Computed values

A Zn atom (bonded to 5 O; to 4 O without the defect; 3.92 Å from the defect) at an O vacancy with one H 3.9 Å away (charge -1; as H on metal; the missing O was bonded to 1 In and 3 Zn; the metals nearest to the vacant site are In at 1.7 Å, Zn at 1.8 Å, In at 2.4 Å, In at 2.5 Å and Zn at 3.2 Å) in amorphous ternary oxide containing indium and zinc in a mole ratio of 1 to 2 was studied in LAK on r2SCAN geometries (remark: such values missed their lab check; a learned potential made the glass; it may ionize in a larger cell; metals trap two of the electrons, and in HSE06 such forms are almost never as stable as charge +1; includes a lasting rearrangement of the glass), where its zinc-67 quadrupolar coupling C_Q equals 22.6 MHz.
A Zn atom (bonded to 4 O; 2.47 Å from the defect) at an O vacancy with one H 2.5 Å away (charge -1; as H on metal; the missing O was bonded to 1 Ga and 3 Zn; the metals nearest to the vacant site are Ga at 1.6 Å, Zn at 1.6 Å, Zn at 1.7 Å, Zn at 2.5 Å and Ga at 3.2 Å) in amorphous ternary oxide containing gallium and zinc in a mole ratio of 1 to 5 was studied in HSE06 on r2SCAN geometries (remark: such values missed their lab check; a learned potential made the glass; metals trap two of the electrons, and in HSE06 such forms are almost never as stable as charge +1), where its zinc-67 quadrupolar coupling C_Q equals 33.2 MHz.
Within r2SCAN, a Zn atom (bonded to 3 O; to 4 O without the defect; 2.58 Å from the defect) at an O vacancy with one H 3.5 Å away (charge -1; as H on metal; the missing O was bonded to 1 In and 3 Zn; the metals nearest to the vacant site are In at 1.6 Å, Zn at 1.9 Å, Zn at 2.6 Å, Zn at 2.6 Å and Zn at 3.0 Å) in amorphous ternary oxide containing indium and zinc in a mole ratio of 1 to 5 (remark: such values missed their lab check; a learned potential made the glass; metals trap two of the electrons, and in HSE06 such forms are almost never as stable as charge +1; includes a lasting rearrangement of the glass) is found to have a zinc-67 quadrupolar coupling C_Q of 53.9 MHz and a quadrupolar asymmetry of 0.23.
A Zn atom (bonded to 4 O at 1.95 to 2.04 Å) in amorphous 1:3:6 indium-gallium-zinc oxide (undefected host, quenched structure no. 6) was studied in r2SCAN (remark: such values missed their lab check; a learned potential made the glass), where its zinc-67 quadrupolar coupling C_Q equals 19.0 MHz and its quadrupolar asymmetry equals 0.49.
Within HSE06 on r2SCAN geometries, a Zn atom (bonded to 4 O at 1.85 to 2.08 Å) in amorphous ternary oxide containing gallium and zinc in a mole ratio of 1 to 2 (undefected host, quenched structure no. 7) (remark: such values missed their lab check; a learned potential made the glass) is found to have a zinc-67 quadrupolar coupling C_Q of 30.3 MHz.
Within LAK on r2SCAN geometries, a Zn atom (neighbours O at 1.91, 1.93 and 2.00 Å; H at 1.75 Å; nearest metal Zn at 2.82 Å; 1.75 Å from the defect) at an O vacancy holding one H (charge -1; as H on metal; the missing O was bonded to 1 In and 3 Zn; nearest metals Zn at 1.7 Å, Zn at 1.9 Å, Zn at 2.0 Å, In at 2.4 Å and Zn at 3.6 Å) in amorphous 1:1:4 indium-gallium-zinc oxide (remark: such values missed their lab check; a learned potential made the glass; it may ionize in a larger cell; metals trap two of the electrons, and in HSE06 such forms are almost never as stable as charge +1; includes a lasting rearrangement of the glass) is found to have a zinc-67 quadrupolar coupling C_Q of -25.9 MHz and a quadrupolar asymmetry of 0.66.
Within r2SCAN, a Zn atom (bonded to 4 O at 1.90 to 2.10 Å) in amorphous In-Ga-Zn oxide (In:Ga:Zn = 2:1:3) (defect-free, quenched sample 4) (remark: such values missed their lab check; a learned potential made the glass) is found to have a zinc-67 quadrupolar coupling C_Q of -26.1 MHz and a quadrupolar asymmetry of 0.42.